CdInO4B [Pnma], element: In by r2SCAN, initial state alone → mean In 3d5/2 core-electron binding energy (CEBE) neglecting final-state effects 441.14 eV, range of initial-state In 3d5/2 binding energies across sites 0.00 eV
L12-ordered Au3Ag by r2SCAN → net magnetization 0.00 μB per atom
Ga3Sc2Dy3O12 [P1] by r2SCAN (remark: 4f moments left out) → net magnetization 0.00 μB per atom
WBe2SrN4 [P31c] by r2SCAN → formation energy per atom -1.05 eV per atom
MoVTiN3 [R3], (21-31) surface by PBEsol → E_surf 3.30 J/m^2
ScSBr [Pmmn], (001) surface by r2SCAN+rVV10 → E_surf 0.11 J/m^2
CrGaCs3N4 [Pnna] by r2SCAN → formation energy per atom -0.35 eV per atom
Ti5Sc3BiO16 [C2/m] by r2SCAN (remark: without LO-TO splitting) → highest optical phonon frequency at Γ 827 cm-1
CuTi24Hf8C20S16 [P3m1] by r2SCAN → average volume per atom 13.3 Å3/atom
Na3SF [Pnma] by r2SCAN → net magnetization 0.00 μB per atom
MgCu2I4 [P-3m1], (0001) surface by r2SCAN+rVV10 → E_surf 0.12 J/m^2
LiB32P32 [P-43m] by r2SCAN+rVV10 → theoretical bandgap energy 0.00 eV
calcium aluminum silicon nitride [Cc] by TASK → theoretical energy difference ΔE_g between the smallest direct and fundamental band gaps in TASK 0.02 eV
Y3Si2 [P63mc] by r2SCAN → average volume per atom 24.5 Å3/atom
Bi4CuNiMg2Y2 [R3m] by HSE06+D3 → theoretical bandgap energy 0.00 eV
Sn2PbZn3P6 [Fdd2] by r2SCAN+rVV10 (remark: with spin-orbit coupling) → decomposition energy (negative if stable) 64 meV atom⁻¹
ZnMgF4 [Cmmm], (010) surface by the study of adsorption in HSE06+D4 (starting from r2SCAN's structures) → HSE06-D4 adsorption energy of CO -0.51 eV
Zr10Lu5Li4N20 [C2/m] by PBEsol → formation energy per atom -1.60 eV per atom
Sn9PbO20 [P2/m] by a fit to the RPA's screening (on r2SCAN's bands) → inverse screening length 1.41 Å⁻¹
InMn2AgTe4 [I-42m] by r2SCAN+rVV10 → shear elastic modulus 12 GPa, tensile modulus 34 GPa
NbBaO3 [Cmcm], (010) surface by r2SCAN+rVV10 → E_vac − E_F 2.25 eV
radium dichloride [Pnma] by r2SCAN+rVV10 → shear elastic modulus 13 GPa, tensile modulus 35 GPa
pyrite-type GeN2 [Pa-3] by HSE06 → theoretical bandgap energy 3.86 eV
CaBi2MgCdI2Br10 [C2], Pb on Bi's site by the study of a defect (r2SCAN+rVV10, against HSE06's band edges, with one trapped carrier's self-interaction removed) → ΔE_f of the defect at midgap under optimal growth conditions for its formation 0.78 eV
BeZnHgTe3 [C2221] by r2SCAN+rVV10 → crystallographic density D_x 6.53 g/cc, cohesive energy (E_coh) 2.68 eV per atom
Na3SnGe2P3 [Cm], (021) surface by r2SCAN (remark: may be polar) → E_surf 0.60 J/m^2
LaAsS [Pnma] by r2SCAN → theoretical bandgap energy 0.00 eV
chalcopyrite ZnSnP2 [I-42d] by r2SCAN+rVV10 → net magnetization 0.00 μB per atom
WAl2O6 [Pnma] by r2SCAN → shear elastic modulus 86 GPa, tensile modulus 214 GPa
CaRuGe3 [Pm-3n], (110) surface by r2SCAN → E_surf 1.10 J/m^2
Zr4Ca3O4 [P-3m1], (01-14) surface by r2SCAN → E_surf 1.20 J/m^2
Zr6GeSi [P-4] by r2SCAN (remark: the magnetic order is undecided) → net magnetization 0.06 μB per atom